Simulation summary

MS-B86bl gives SrPdAu4 [P-6m2] a density of states within about 0.4 eV of the Fermi energy of 0.272 states/eV per atom.
PBEsol predicts that Y10BC [P2/m] (superlattice period 1 + 1) has a density of states within about 0.4 eV of the Fermi energy of 1.339 states/eV per atom.
v2-sregTM gives Pt4Ag2InGa [P4/mmm] (superlattice period 2 + 2) a density of states within about 0.4 eV of the Fermi energy of 0.286 states/eV per atom.
PBEsol predicts that Sr4Pt2AuZn [P-6m2] has a density of states within about 0.4 eV of the Fermi energy of 0.608 states/eV per atom.
vdW-DF2 gives FeIr4ZnGa2 [P4/mmm] a density of states within about 0.4 eV of the Fermi energy of 0.497 states/eV per atom, a near-EF spin polarization of -35.12 % and a largest atomic spin magnetic moment of 3.013 μ_B.
HSE06 gives LiYCu2P2 [P-3m1] a density of states within about 0.4 eV of the Fermi energy of 0.042 states/eV per atom.
vdW-DF-C09 predicts that Y5C [R-3m] has a density of states within about 0.4 eV of the Fermi energy of 1.249 states/eV per atom.
MVS predicts that TiVMo2Se4Te4 [P3m1] (superlattice period 1 + 1) has a density of states within about 0.4 eV of the Fermi energy of 0.336 states/eV per atom, a near-EF spin polarization of 8.43 % and a largest atomic spin magnetic moment of 1.219 μ_B.
BLYP predicts that V2GaC [P63/mmc] has a density of states within about 0.4 eV of the Fermi energy of 0.599 states/eV per atom.
PBEsol gives TaTiCo6 [P4/nmm] (2 + 2 superlattice) (remark: doubtful) a density of states within about 0.4 eV of the Fermi energy of 1.249 states/eV per atom, a near-EF spin polarization of -28.68 % and a largest atomic spin magnetic moment of 1.064 μ_B.
LDA predicts that Nb2Mo2C3 [R3m] (superlattice period 4 + 4) has a density of states within about 0.4 eV of the Fermi energy of 0.410 states/eV per atom.
TASK gives HfPd3 [Pm-3m] a density of states within about 0.4 eV of the Fermi energy of 0.330 states/eV per atom.
r2SCAN gives Ti2Mo2GeSi [P4mm] a density of states within about 0.4 eV of the Fermi energy of 0.797 states/eV per atom.
PBEsol predicts that Sc4Au2TlCd [P4/mmm] (2 + 2 superlattice) has a density of states within about 0.4 eV of the Fermi energy of 0.897 states/eV per atom.
PBEsol predicts that Y2Pt4PbGe [P-6m2] (superlattice period 2 + 2) has a density of states within about 0.4 eV of the Fermi energy of 0.448 states/eV per atom.
GAM predicts that Nb2Te2S [C2/m] has a density of states within about 0.4 eV of the Fermi energy of 0.385 states/eV per atom.